Calculations on GeSiC2 (space group P-6m2, hexagonal) (+1% [0001] uniaxial strain, lateral dimensions fixed) with PBE+D3(BJ) yield a mean nearest-neighbour distance of 1.825 Å, a smallest first-neighbour distance of silicon of 1.825 Å and a longest Si–X distance (X = first-shell neighbor) of 1.825 Å.

Calculations on a sheet of Sb2S3 (+1% biaxial strain in its plane) with PBEsol+D3 yield a minimum optical phonon frequency ω_min at the Γ point (imaginary modes negative) of 58.81 cm⁻¹.

Calculations on Cd3Se2Te (space group P-3m1, trigonal) with MS2 yield a density of electronic states g(E) within roughly 0.2 eV on either side of the Fermi level of 0.190 states/eV per atom.

With HSE06, we obtain for Li2SnMoO6 (space group R-3, rhombohedral) ((0001) in-plane biaxial strain of -4.5%) a calculated VBM–CBM gap of 3.8 eV.

Calculations on Cs2PbSnI6 (space group Pmc21) with PET-OMAD-S+D3(BJ) (machine-learned potential) yield an enthalpy of formation of -1.3 eV/atom.

With r2SCAN, we obtain for GeSi7 (space group Pm, monoclinic) (lattice fixed to that of PbSi7) a Debye temperature from elastic constants of 576.4 K.

Calculations on KSbO2S (space group P4mm, tetragonal) (shear strain of +4.5% between the [001] and [110] directions) with PBEsol (remark: doubtful) yield a density of electronic states g(E) within roughly 0.2 eV on either side of the Fermi level of 0.302 states/eV per atom.

With PBEsol, we obtain for potassium fluorotitanate (space group P-3m1, trigonal) (shear strain of +4.5% between the [11-20] and [1-100] directions) (remark: doubtful) a harmonic mean of the directional hole effective masses of 5.672 mₑ.

With AM05, we obtain for Ca3ZnF8 (space group Cmmm) (remark: without LO-TO splitting) a maximum zone-center phonon frequency (no LO-TO splitting) of 400 cm⁻¹.

Calculations on Li2TaNbO6 (space group R3, rhombohedral) (uniaxial [11-20] strain of +1.2%) with PET-OMat-S+D3(BJ) (machine-learned potential) yield an E_strain of 0.844 meV atom⁻¹ and a uniaxial stress (+ tensile, − compressive) of 2.135 GPa.

Calculations on NiAg (space group R-3m, rhombohedral) with LDA yield a calculated VBM–CBM gap of 0.0 eV.

With revPBE, we obtain for WMo7N8 (space group Cm, monoclinic) (under 6 GPa pressure) a density of electronic states g(E) within roughly 0.4 eV on either side of the Fermi level of 0.403 states/eV per atom.